Simulation summary

## ordered In0.25Ga0.25Al0.5N (P-42m, tetragonal), neutral In-site vacancy, 32-site supercell
r2SCAN+rVV10 results
remark: doubtful
computed energy gap between occupied and unoccupied states: 0.797 eV

## ordered In0.25Ga0.75Te0.5Se0.5 (P3m1, trigonal), neutral Ga antisite on the In site, 32-site supercell
PBE+D3(BJ) results
computed energy gap between occupied and unoccupied states: 0.177 eV

## BO4Sb (I-4, tetragonal), neutral Sb-site vacancy, 24-site supercell
HSE06 results
computed energy gap between occupied and unoccupied states: 0.321 eV
total spin moment ms of the cell: 5 μB
largest local magnetic moment (spin contribution): 1.064 μB

## FeSi-type ruthenium monosilicide (P213, cubic), neutral Si antisite on the Ru site, 32-site supercell
HSE06 results
remark: doubtful: the step to a band edge, which was taken from another method's bands, may not hold here
computed energy gap between occupied and unoccupied states: 0.000 eV

## ordered Hg0.5Zn0.5S0.5Te0.5 (R3m, rhombohedral), substitutional In on the Hg site, 1/7 substitution
r2SCAN results
remark: doubtful
computed energy gap between occupied and unoccupied states: 0.000 eV

## AlAs2In2Sb (Imm2, orthorhombic)
PBE results
computed energy gap between occupied and unoccupied states: 0.040 eV

## F2HLi (R-3m, rhombohedral), neutral F-site vacancy, -2% biaxial epitaxial strain on (0001) (ordered-phase indexing), 32-atom simulation cell
PBE0@PBE results
computed energy gap between occupied and unoccupied states: 4.897 eV
total spin moment ms of the cell: 1 μB
largest local magnetic moment (spin contribution): 0.217 μB

## cuprite-type silver oxide, neutral H interstitial defect, 24-site supercell
PBE results
computed energy gap between occupied and unoccupied states: 0.000 eV
computed width of the largest electronic gap close to EF: 0.313 eV
expt.: undoped Ag2O (Pn-3m): band gap = 1.4 eV

## InN2Y (P4/nmm, tetragonal), substitutional Sn on the In site, 1/8 substitution
LDA results
computed energy gap between occupied and unoccupied states: 0.000 eV

## wurtzite cadmium oxide, neutral O self-interstitial, 36-atom supercell at -1% (0001) epitaxial strain
PBE results
computed energy gap between occupied and unoccupied states: 0.000 eV

## YScSi2O7 (C2), Sb substituting for Si, 1 in 6
PBE0 results
computed energy gap between occupied and unoccupied states: 2.733 eV
total spin moment ms of the cell: 1 μB
largest local magnetic moment (spin contribution): 0.224 μB

## trigonal Se (P3221), neutral Se vacancy, 27-atom cell
PBE+D3(BJ) results
computed energy gap between occupied and unoccupied states: 0.000 eV

## SiGe (P-6m2), Mn substituting for Si, 1 in 18
r2SCAN results
computed energy gap between occupied and unoccupied states: 0.000 eV

## thortveitite-type manganese pyrovanadate, substitutional Fe on the Mn site, 1/6 substitution
HSE06 results
remark: not the ground state
computed energy gap between occupied and unoccupied states: 0.979 eV
total spin moment ms of the cell: 29 μB
largest local magnetic moment (spin contribution): 4.065 μB

## ordered GeS0.5Te0.5 (Cm, monoclinic), neutral Te self-interstitial, 36-site supercell
revTPSS results
computed energy gap between occupied and unoccupied states: 0.000 eV

## ordered InAl0.75Ga0.25Se3 (R3, rhombohedral), neutral In-site vacancy (site 3 of 4), 40-site supercell
HSE03 results
computed energy gap between occupied and unoccupied states: 0.165 eV

## niobium dioxide (I41/a, tetragonal)
PBE0 results
computed energy gap between occupied and unoccupied states: 2.006 eV

## CdS3Se3Zn5 (P3m1, trigonal), substitutional Ga on the Zn site (site 3 of 5), dopant: Ga, 20%
r2SCAN+D3(BJ) results
computed energy gap between occupied and unoccupied states: 0.000 eV

## N3Nb2V (Pmn21, orthorhombic)
PBEsol results
computed energy gap between occupied and unoccupied states: 0.000 eV

## ordered W0.5Mo0.5S2 (P-3m1, trigonal), substitutional Bi on the Mo site, 1/8 substitution
PBE+D3(BJ) results
computed energy gap between occupied and unoccupied states: 0.000 eV

## ordered GaTe0.25Se0.75 (P3m1, trigonal), neutral H interstitial defect, 32-site supercell
r2SCAN results
computed energy gap between occupied and unoccupied states: 0.000 eV

## ordered W0.75Mo0.25SeTe (Cm, monoclinic), substitutional Sb on the Te site (site 1 of 4), dopant: Sb, 25%
r2SCAN+rVV10 results
computed energy gap between occupied and unoccupied states: 0.000 eV

## ordered In0.5Ga0.5P0.5Sb0.5 (Pmm2, orthorhombic)
LDA results
computed energy gap between occupied and unoccupied states: 0.000 eV

## HfSe2 (P-3m1), As substituting for Se, under -0.75% of biaxial strain in the (0001) plane, 1 in 18
rev-vdW-DF2 results
computed energy gap between occupied and unoccupied states: 0.000 eV